First-principles data

gaseous LiC11H26N3, the monomer of Li2(C11H26N3)2 (C11H26N3 has SMILES CN(C)CCN(C)CC[N-]C(C)(C)C) (from the crystal with space group P21/c, 4 formula units per primitive cell, an ordered model of a disordered crystal) was studied in rev-vdW-DF2, where its molecular dipole moment equals 6.10 D.

gaseous BiRh(O2CCF3)4 (from the crystal with space group Pna21, 4 formula units per primitive cell) was studied in rev-vdW-DF2, where its molecular dipole moment equals 1.92 D, its mean bond length ⟨d(Rh–O)⟩ equals 2.020 angstrom, its mean bond length ⟨d(Bi–O)⟩ equals 2.396 angstrom and its mean bridged Bi-Rh distance equals 2.562 Å.

gaseous Ti(SiHClI)I3 was studied in ωB97X-D3(BJ), where its molecular dipole moment equals 1.82 D.

Within ωB97X-D3(BJ), gaseous GeCl(NH2)3 is found to have a molecular dipole moment of 0.41 D.

gaseous ScCl2(NMe2) (name: dichloro(dimethylamido)scandium) was studied in ωB97M-V without VV10//ωB97X-D3(BJ), where its molecular dipole moment equals 3.22 D.